We ran r²SCAN on r²SCAN+rVV10 geometries on a surface Rh atom (bonded to H and 9 Rh, and to C and Pt of the adsorbate; 0.1 Å above the adsorbate-free surface's top heavy atom) beside intact adsorbed Pt(MeCp)Me3 on Rh(111) (clean surface) (coverage 1.01 per nm²) (remark: partly dissociated, with a bond stretched by over 18%) and found that its ground-state partial charge on Rh from Bader analysis is 0.07 e and its Bader charge of Rh with the core hole (hole charge included) is -0.05 e.